First-principles data

Within HSE06, on r2SCAN+rVV10's cells, Tl2Hf3Se4Br6 [R-3] is found to have a HSE06 energy gap variation ΔEg upon 1% in-plane stretching of 148 meV.